formula; space group; case; functional; remark; result
clean Pt(111); -; ordered monolayer of the alkyne C14H26 (R-C≡CH → RCC* + ½ H2, R = dodecyl), 3.75 molecules per nm², 1 per cell; rev-vdW-DF2; -; "number of gauche bonds in the tails 0 per cell; mean number of bonds to the surface 4 per molecule; mean bond length from the molecule's C to the surface's Pt 2.08 Å"
Au; No. 225; bound vacancy–boron pair, B next to 5 Au, including the vacancy's formation, B taken from α-rhombohedral B; RPBE on rescaled r2SCAN geometries; not checked against measurements; solution energy (without zero-point energy) 1.92 eV
the gas-phase protolysis Ru(acac)3 + HI → Ru(acac)2I + Hacac; -; Hacac: acetylacetone (enol), acac: acetylacetonate; PW6B95-D3(BJ)//ωB97X-D3(BJ); the same calculation in ωB97M-V missed its lab check on transition metals' reaction enthalpies; reaction enthalpy at 298 K 29.4 kJ/mol
wurtzite GaN; P63mc; Mn on Ga's site next to Zn on Ga's site, charge -1, spin 2, about Cs symmetry, nucleus: Mn with 4 N at 1.89 to 2.01 Å, part of the defect and with the most spin; HSE; "transition-metal guests' couplings missed their lab check; the orbital term is left out, and may be large"; "isotropic ⁵⁵Mn hyperfine coupling a -103 MHz; axial ⁵⁵Mn hyperfine coupling b (A∥ = a + 2b) -21.7 MHz"
formation of cyclo[C(CH2)CHCHCHCH]* and CO* from cyclo[C(CH2CO)CHCHCHCH]* on the Ir(100) facet; -; -; harmonic transition-state theory on optB88-vdW//rev-vdW-DF2; the same calculation in rev-vdW-DF2 missed its lab check on barriers; "log10 of the forward rate constant in s⁻¹ (200 °C) 6.5; log10 of the forward rate constant in s⁻¹ (300 °C) 7.9; log10 of the forward rate constant in s⁻¹ (400 °C) 8.9; log10 of the backward rate constant in s⁻¹ (300 °C, per site at unit coverages) -2.9"
amorphous InGaZnO_x (In/Ga/Zn molar ratio 3/2/1); -; "Ga atom (with a share of the trapped electrons; neighbours O at 1.86, 1.93 and 2.14 Å; nearest metal Zn at 2.33 Å; 1.82 Å from the defect) at an O vacancy holding one H (charge -1; as H on metal; the missing O was bonded to 1 In, 1 Ga and 2 Zn; nearest metals Ga at 1.8 Å, Zn at 1.8 Å, In at 2.4 Å, Zn at 2.4 Å and Ga at 2.6 Å)"; LAK on r2SCAN geometries; "such values missed their lab check; a learned potential made the glass; it may ionize in a larger cell; metals trap two of the electrons, and in HSE06 such forms are almost never as stable as charge +1; the sign means little, as η is near 1"; "quadrupole coupling C_Q of ⁷¹Ga 36.1 MHz; field-gradient asymmetry η 0.90"
rock-salt MgO with 2 Ga in place of Mg and 2 Li in place of Mg in a 16 f.u. cell; -; lowest arrangement found, stress-free, space group P4/mmm; GGA-PBEsol; not checked against measurements; calculated band gap 3.94 eV
amorphous In-Zn oxide (In:Zn = 1:5); -; "Zn atom (bonded to 3 O and 1 H; to 4 O without the defect; 1.67 Å from the defect) at interstitial H (charge -1; as H on metal; nearest metals Zn at 1.6 Å, Zn at 1.7 Å, Zn at 2.9 Å, Zn at 3.2 Å and Zn at 3.2 Å)"; r²SCAN; "not checked against measurements; a learned potential made the glass; usually not the lowest form at this charge; includes a lasting rearrangement of the glass; without the cell's charged background, about 0.2 eV higher per unit of positive charge; with the core hole its sign may differ"; "initial-state Zn 1s binding-energy shift (relative to its element's mean in the defect-free film) 0.54 eV; initial-state Zn 1s binding-energy shift (relative to the same atom without the defect) 0.23 eV"
a-In-Zn-O (cation ratio In:Zn = 2:1); -; 96 O atoms, defect-free, quenched sample 4; r²SCAN; "not checked against measurements; a learned potential made the glass"; "mean initial-state O 1s binding-energy shift (of the 13 bonded to 2 In and 1 Zn, relative to the mean of all) -0.21 eV; mean initial-state O 1s binding-energy shift (of the 16 bonded to 2 In and 2 Zn, relative to the mean of all) -0.01 eV; mean initial-state O 1s binding-energy shift (of the 10 bonded to 3 In, relative to the mean of all) -0.19 eV; mean initial-state O 1s binding-energy shift (of the 22 bonded to 3 In and 1 Zn, relative to the mean of all) 0.09 eV; mean initial-state O 1s binding-energy shift (of the 21 bonded to 4 In, relative to the mean of all) 0.18 eV; mean initial-state O 1s binding-energy shift (of the 8 bonded to 1 In and 3 Zn, relative to the mean of all) -0.06 eV"
the reaction Ru(cymene)(chd)* → Ru(chd)* + cymene* on Ru(10-15) precovered with 5.9 CO per nm²; -; 1.69 nm² cell, chd: 1,3-cyclohexadiene, cymene: p-cymene; rev-vdW-DF2; "this method missed its lab check on clean surfaces' barriers; the barrier may be too high, as the path starts above the reactants' lowest state; the clean surface was searched harder than the layer; only an estimate, as no saddle converged"; energy of the transition state less that on the clean surface, both relative to the gas 2.21 eV
SiO2; -; O PKA, α-quartz structure, bonded to 2 Si, 180-atom cell at 0 K, kicked about 3° off the line of one of its bonds, towards that neighbour, 3° from pointing at a bonded neighbour, 71° from the c axis, on a line that passes 0.1 Å from the Si atom 1.6 Å ahead; r2SCAN molecular dynamics; -; "greatest kinetic energy of any other atom (after a recoil of 11.9 eV) 7.1 eV; greatest kinetic energy of any other atom (after a recoil of 14.3 eV) 8.9 eV; greatest kinetic energy of any other atom (after a recoil of 17.2 eV) 10.9 eV; greatest kinetic energy of any other atom (after a recoil of 20.6 eV) 13.5 eV; greatest kinetic energy of any other atom (after a recoil of 24.8 eV) 16.6 eV; greatest kinetic energy of any other atom (after a recoil of 29.7 eV) 20.5 eV"
C; Fd-3m; O on C's site, net spin 1 μB at charge -1 and 0 μB at charge -2; HISS; such barriers missed their lab check, and real ones can be far lower; "classical capture barrier from the configuration-coordinate curves (electron capture at charge -1) 0.01 eV; Marcus capture barrier (electron capture at charge -1) 0.01 eV"